Calculated properties

## ZnCdSeS (space group R3m, no. 160), (10-14) facet
r2SCAN+rVV10 results
γ_surf: 0.72 J m-2